First-principles data

According to WC, a two-dimensional (2D) nanosheet of hexagonal WSTe in #186 (1 layer thick) (remark: doubtful) has an ionization potential of 4.35 eV.
At the MACE-MPA-0 (machine-learned potential) level, HfTi2Si3O12 in P1 shows a shear modulus (Hill average) of 19.33 GPa, a Young's modulus (Hill average) of 45.64 GPa, a highest zone-centre vibration of the computed cell of 1052 cm⁻¹, an energy of mixing from TiSiO4 and HfSiO4 in the P2 structure of 3.182 meV/atom, a Poisson's ratio (Hill average) of 0.180 and a longitudinal speed of sound in a polycrystal of 4.071 km/s.
At the PW91 level, a (110)-oriented film of aluminum nitride (AlN) (approx. thickness 11 Å, Ga instead of the outermost Al) shows a theoretical band gap of 2.45 eV.
According to DFT-PBE, O-site F in tetragonal CuBiOTe in #129 (1 out of 8) has a density of states within about 0.4 eV of the Fermi level of 0.163 states/eV per atom.